r2SCAN+U gives tetragonal AlGaCoO4 (P41, tetragonal) an O c-axis RMS displacement at 298 K of 0.066 Å and a root-mean-square displacement of oxygen perpendicular to the c axis at 298 K of 0.064 Å.

HSE06 + SOC gives electrons in Cu2SiO3 (Cmc21) a thermoelectric power (TEP) at room temperature with doping of 1e+18 per cubic centimetre of -458 μV/K, a thermoelectric power (TEP) at room temperature with doping of 1e+19 per cubic centimetre of -264 μV/K, a thermoelectric power (TEP) at room temperature with doping of 1e+20 per cubic centimetre of -96 μV/K and a thermoelectric power (TEP) at room temperature with doping of 1e+21 per cubic centimetre of -24 μV/K.

HSE06 + SOC predicts that holes in PbZrO4 (I41md) has a thermoelectric power (TEP) at room temperature with doping of 1e+18 per cubic centimetre of 572 μV/K, a thermoelectric power (TEP) at room temperature with doping of 1e+19 per cubic centimetre of 374 μV/K, a thermoelectric power (TEP) at room temperature with doping of 1e+20 per cubic centimetre of 187 μV/K and a thermoelectric power (TEP) at room temperature with doping of 1e+21 per cubic centimetre of 56 μV/K.

r2SCAN + SOC predicts that rhombohedral ScBi3S6 (R-3, rhombohedral) (remark: The undoped crystal's own electrons and holes change the coefficient by 10 μV/K or more up to 10¹⁸ per cm³ at 900 K, and the second set's often at heavier doping and lower temperature too. Those values hang on the gap, and on giving electrons and holes the same relaxation time. r2SCAN usually makes a gap too narrow. HSE06 gives these bands a gap of 1.78 eV) has an intrinsic electrical conductivity in the a direction divided by the relaxation time at 900 K of 0.0017 ×10¹⁸ per Ω m s and an intrinsic c-axis conductivity normalised by the relaxation time τ at 900 K of 0.0014 ×10¹⁸ per Ω m s.